Task: estimate the DFT (r2SCAN) result for PtGdSi in I4$_{1}$md.
Answer: electrons per atom (filled shells, Gd 5d) 2.0, band centre from the Fermi level (filled shells, Gd 5d) -2.77 eV, electrons per atom (filled shells, Gd 4f) 7.1, band centre from the Fermi level (filled shells, Gd 4f) -5.36 eV, electrons per atom (filled shells, Pt 5d) 9.0 and band centre from the Fermi level (filled shells, Pt 5d) -3.99 eV

Q: What does DFT (r2SCAN) give for Sn$_{5}$PtCa$_{3}$ in P-62m?
A: The bulk modulus is 54 GPa.